With PBEsol+SOC, we obtain for NbVMn2 (Fm-3m) a DOS near EF (about ±0.2 eV) of 0.396 states/eV per atom.
With GGA-PBEsol, we obtain for MoP2 (molybdenum diphosphide) (Cmc2_1) (-1.5% axial strain along [100] at fixed cross-section) a DOS near EF (about ±0.2 eV) of 0.159 states/eV per atom, a strain-induced change in total energy of 3.357 meV atom⁻¹ and a tension-positive uniaxial stress of -5.117 GPa.
Calculations on Ti3In (I4/mmm) (-1% axial strain in the [001] direction) with rSCAN yield a DOS near EF (about ±0.2 eV) of 0.820 states/eV per atom and an avg. Fermi velocity vF of 2.636 10⁵ m/s.
Calculations on ordered Hf0.5Ti1.5Ge (I4mm) with WC yield a DOS near EF (about ±0.2 eV) of 0.961 states/eV per atom.
Calculations on Cd5Zn (P-6m2) (constrained to the Mg5Zn lattice) with mBEEF yield a DOS near EF (about ±0.2 eV) of 0.335 states/eV per atom.
Calculations on NiAgAl2 (Fm-3m) with HSE yield a DOS near EF (about ±0.2 eV) of 0.182 states/eV per atom, an avg. Fermi velocity vF of 13.67 10⁵ m/s, a G_VRH of 43.79 GPa, a modulus of elasticity (Hill average) of 118.6 GPa, a single-crystal elastic constant C11 of 161.7 GPa and a single-crystal elastic constant C12 of 122.8 GPa.
With HSE, we obtain for Lu4Ir2AgAuC2 (I4/mmm) (strained +2.25% in shear between [100] and [001]) a DOS near EF (about ±0.2 eV) of 0.209 states/eV per atom, a strain-induced change in total energy of 1.429 meV atom⁻¹ and a τ of 1.115 GPa.
With BEEF-vdW, we obtain for CoPtSi2 (Pmc2_1) a DOS near EF (about ±0.2 eV) of 0.265 states/eV per atom.
Calculations on L10 NiFe with HISS (remark: doubtful: the cell isn't fully relaxed) yield a DOS near EF (about ±0.2 eV) of 0.253 states/eV per atom, a spin polarization P close to the Fermi level of -16.47 % and a largest local magnetic moment (spin contribution) of 3.515 Bohr magnetons. As measured, Fe0.5Ni0.5 (alloy, Fm-3m) has an ordered moment of 2.6 μB (for Fe, neutron diffraction and magnetometry).
Calculations on NbSi (Fm-3m) with GGA-PBEsol yield a DOS near EF (about ±0.2 eV) of 0.695 states/eV per atom, an avg. Fermi velocity vF of 5.347 10⁵ m/s, a directionally averaged bare plasma frequency of 5.817 eV, a ρ0λ averaged over transport directions of 8.098 10⁻¹⁶ Ω m² and an E − E(Cmcm) of 380.0 meV atom⁻¹.
With mBEEF, we obtain for BaLaCoSe4 (I4mm) a DOS near EF (about ±0.2 eV) of 0.276 states/eV per atom.
With r²SCAN, we obtain for Ti3Co2Cu (P4/mmm) (under biaxial strain of +3% in the (001) plane, other dimensions fixed) (remark: doubtful) a DOS near EF (about ±0.2 eV) of 0.618 states/eV per atom, a spin polarization P close to the Fermi level of 31.36 %, a largest local magnetic moment (spin contribution) of 1.594 Bohr magnetons, a strain-induced change in total energy of 24.01 meV atom⁻¹ and an average in-plane stress (tensile positive) of 8.864 GPa.
With HSE, we obtain for ZrNiCdAl (P-6m2) (constrained to the ZrNiAuAl lattice) a DOS near EF (about ±0.2 eV) of 0.311 states/eV per atom.
Calculations on Pd2AuZn3 (P4/mmm) (under 10 GPa) with OFR2 yield a DOS near EF (about ±0.2 eV) of 0.257 states/eV per atom.
Calculations on Ta6O (C2/m) (under biaxial strain of +2.4% in the (001) plane, other dimensions fixed) with HSE yield a DOS near EF (about ±0.2 eV) of 0.418 states/eV per atom, a strain-induced change in total energy of 28.70 meV atom⁻¹ and an average in-plane stress (tensile positive) of 11.17 GPa.
Calculations on NiPtAl2 (P4/mmm) (+1.6% axial strain along [001] at fixed cross-section) with r2SCAN+rVV10 yield a DOS near EF (about ±0.2 eV) of 0.427 states/eV per atom, an avg. Fermi velocity vF of 6.441 10⁵ m/s, a strain-induced change in total energy of 2.466 meV atom⁻¹ and a tension-positive uniaxial stress of 3.631 GPa.